Simulation summary

formula, symmetry, method, energy of formation [eV per atom], measured
Pd2Te, "Cmc21, no. 36", DFT (r2SCAN), -0.28, -
rhombohedral trinickel diselenide, -, DFT (r2SCAN), -0.29, "formation enthalpy = -179.5 kJ/mol (298.15 K, direct reaction calorimetry)"
Fe4CoSiB2, I4/mcm, DFT (r2SCAN), -0.23, -
Ti2Sc2O7, "C2/c, no. 15", r2SCAN+U+rVV10, -3.56, -